Calculated properties

When mercury zinc sulfide (Hg2Zn5S7) in I-4m2 (-2% biaxial strain in the (001) plane) is calculated with r²SCAN, the mh* (harmonic average over directions) is 0.421 m_0, the strain energy is 4.186 meV atom⁻¹ and the mean in-plane normal stress in the tension-positive convention is -1.611 GPa.
We ran LDA on CdZn5STe3Se2 in Pm (on the lattice of MgZn5STe3Se2) and found that its mh* (harmonic average over directions) is 0.213 m_0.
When francium sodium silver sulfide (Fr4NaAg3S4) in C2/m (at 1 GPa) is calculated with r²SCAN, the mh* (harmonic average over directions) is 1.160 m_0.
When Sc2In2BN5 in R3m (at 20 GPa) is calculated with PBEsol, the mh* (harmonic average over directions) is 0.807 m_0.
We ran r²SCAN on K3SeO4F in P-43m (on the lattice of K3TeO4F) (remark: doubtful) and found that its mh* (harmonic average over directions) is 6.162 m_0.
We ran optB86b-vdW on ordered Ga0.25Sc0.25Al0.5N in I-4m2 and found that its mh* (harmonic average over directions) is 0.440 m_0.
We ran rev-vdW-DF2 on zirconium molybdenum sulfide (ZrMo2S8) in P-3m1 and found that its mh* (harmonic average over directions) is 0.668 m_0.
We ran mBJ on ordered Mg0.125Zn0.875O in Cm and found that its mh* (harmonic average over directions) is 1.169 m_0.
When TlPbI3 (thallium lead triiodide) in Cmcm is calculated with LAK (remark: doubtful), the mh* (harmonic average over directions) is 0.763 m_0.
We ran r²SCAN on barium tin oxide (BaSn2O3) in C2/c and found that its mh* (harmonic average over directions) is 0.731 m_0.
We ran r²SCAN on the Ti-Pd-Pb compound TiPdPb in F-43m and found that its mh* (harmonic average over directions) is 0.797 m_0, its shear modulus (VRH average) is 40.91 GPa, its Hill Young's modulus EH is 110.1 GPa, its C11 is 161.8 GPa and its C12 is 97.37 GPa.
When NiAs-type BaO in P63/mmc (at 4 GPa) is calculated with TASK (remark: doubtful), the mh* (harmonic average over directions) is 0.946 m_0.
We ran TASK on CsSrCO3F in P-6m2 (-3% biaxial strain in the (11-20) plane, other dimensions held) (remark: doubtful) and found that its mh* (harmonic average over directions) is 2.255 m_0.
We ran LDA on C10H4N4S4 in P2_1/c (remark: doubtful) and found that its mh* (harmonic average over directions) is 1.348 m_0.
We ran HSE06+D3 on C4H2N4S4 in C2/c (remark: doubtful) and found that its mh* (harmonic average over directions) is 4.023 m_0.
We ran LAK on ordered Ba0.5Sr0.5ZrO3 in Pmma (Pmma order with 67% unlike pairs) (remark: doubtful) and found that its mh* (harmonic average over directions) is 4.303 m_0.